Computed values

crystal, symmetry, functional, result
ScMnP, P6_3mc, DFT-r2SCAN, magnetization M 1.00 μB per atom
KSnF5, P4/mmm, r2SCAN+rVV10, modulus of rigidity 14 GPa; E 38 GPa
LaRh5As3, Cmcm, DFT-r2SCAN, magnetization M 0.00 μB per atom
Cs3GaCl6, C222_1, r2SCAN+rVV10, formation energy per atom -1.96 eV atom⁻¹